First-principles data

[MACE-MPA-0 (machine-learned potential)] cubic copper gold antimonide Cu2AuSb in F-43m, No. 216: volume = 17.1 Å³ per atom
[PET-MAD-S 1.6 (machine-learned potential)] cubic lanthanum scandium carbide La3ScC in Pm-3m, No. 221: energy of formation = 0.02 eV per atom
[revPBE] CoAu2Ag in C2/m, -0.8% uniaxial strain along [100]: density of states within about 0.2 eV of the Fermi level = 0.923 states/eV per atom, mean Fermi velocity = 2.906 10⁵ m/s, spin polarisation near the Fermi level = -70.74 %, largest spin moment on one atom = 1.806 μB
[r2SCAN meta-GGA] tetragonal barium lead tin oxide Ba2PbSn3O9 in P4/mmm, No. 123, +2% uniaxial strain along [100] (remark: doubtful): hole mass (harmonic mean over directions) = 1.158 m_e
[r2SCAN meta-GGA] molybdenum telluride MoTe2, nanosheet, +3.6% biaxial strain in its plane: electron affinity = 4.39 eV
[DFT (PBEsol)] orthorhombic Fe-Co-Pd-Ni compound Fe3CoPdNi in Amm2, No. 38, -1.5% uniaxial strain along [001]: lattice constant a = 3.585 Å, lattice constant b = 3.664 Å, lattice constant c = 10.59 Å, density = 9.351 g/cm³, mean distance to the nearest neighbour = 2.475 Å, shortest distance from Pd to its first shell of neighbours = 2.559 Å
[DFT (PBE)] monoclinic W4Se5Te3 in Cm, No. 8, +5.4% shear strain between [100] and [010] (remark: doubtful): hole mass (harmonic mean over directions) = 0.963 m_e
[DFT (PBE)] rhombohedral Al5P2As3 in R3m, No. 160, +1% biaxial strain in the (0001) plane: calculated smallest direct gap = 1.928 eV
[DFT (PBEsol)] Pb2TiNbO6 in P4/mmm (remark: doubtful: it includes the strain energy of another functional's geometry): energy of formation = -2.31 eV per atom
[PBE+D3(BJ)] monoclinic vanadium platinum selenide VPtSe4 in C2/m, No. 12, -2.4% biaxial strain in the (100) plane, other dimensions held: density of states within about 0.2 eV of the Fermi level = 0.398 states/eV per atom, spin polarisation near the Fermi level = 56.44 %, largest spin moment on one atom = 1.215 μB, energy relative to the unstrained cell = 13.13 meV/atom, mean in-plane stress, positive in tension = -4.360 GPa
[HSE06 hybrid DFT] GeS, nanosheet: electron affinity = 2.94 eV
[PBE0] monoclinic Th2N2BrCl in P21/m, No. 11, +3% biaxial strain in the (001) plane, other dimensions held: calculated band gap = 4.68 eV